Simulation summary

* ScZr2MgN (P4/mmm), +2.4% biaxial strain in the (001) plane, other dimensions held: HISS calculated bandgap 0.00 eV